Simulation summary

[optB86b-vdW] Rh5Cd (space group P4/mmm), uniaxially strained by +1.2% along [110]: calculated VBM–CBM gap = 0.00 eV
[HSE06+D3(BJ)] ScAsS4 (space group P-1): calculated VBM–CBM gap = 2.07 eV
[SCAN+rVV10] CoNbO3 (space group R-3) (remark: not the ground state): calculated VBM–CBM gap = 0.71 eV
[PBE0] BrCl (space group Cmcm), under biaxial strain of +0.5% in the (100) plane: calculated VBM–CBM gap = 3.92 eV
[r²SCAN] VRuBi (space group F-43m): calculated VBM–CBM gap = 0.48 eV
[HSE] GeGa4STe6 (space group P-3m1): calculated VBM–CBM gap = 0.00 eV
[LDA] Mg2CdO3 (space group P-3m1): calculated VBM–CBM gap = 2.22 eV
[PBEsol+DMFT] cubic Laves phase HfV2: calculated VBM–CBM gap = 0.00 eV [measured: band gap 0 eV (C15 Laves (MgCu2 type), a metal, no gap)]
[GGA-PBEsol] AgNiSb2 (space group P-3m1): calculated VBM–CBM gap = 0.00 eV
[GGA-PBEsol] Ba2CN2BrI (space group Cm), at 3 GPa: calculated VBM–CBM gap = 3.80 eV
[evGW@r2SCAN] CaC2 (space group P42/mnm): calculated VBM–CBM gap = 4.99 eV
[HSE] CuAgZnTiS4 (space group I-4): calculated VBM–CBM gap = 1.68 eV
[HISS+SOC] ordered HgS0.8Te0.2 (space group R3m): calculated VBM–CBM gap = 0.00 eV
[HSE] In4PAsSb2 (space group Pmm2), +0.5% biaxial strain in the (001) plane: calculated VBM–CBM gap = 0.36 eV
[DSH] Li2SnGeSe2S2 (space group Fmm2): calculated VBM–CBM gap = 2.45 eV
[HSE] ZrAuCuIn (space group F-43m): calculated VBM–CBM gap = 0.00 eV
[HSE03] ScCo2Al (space group Fm-3m): calculated VBM–CBM gap = 0.00 eV
[LDA] Ca2GeSe3 (space group P-3m1): calculated VBM–CBM gap = 1.43 eV
[GGA-PBEsol] TiNiSi4 (space group R-3m), +1.5% strain along [11-20], no Poisson relaxation: calculated VBM–CBM gap = 0.00 eV
[r2SCAN+D3(BJ)-ATM] Sc2AgP2O (space group C2/m): calculated VBM–CBM gap = 0.00 eV
[LDA] Ta2Mo2S7Se (space group P3m1): calculated VBM–CBM gap = 0.00 eV
[HSE] MoSnS3Se (space group C2/m): calculated VBM–CBM gap = 0.00 eV
[HISS] Hf2Zr2C (space group P4/mmm): calculated VBM–CBM gap = 0.00 eV
[HSE] Na3In2GaO6 (space group P-31m): calculated VBM–CBM gap = 3.80 eV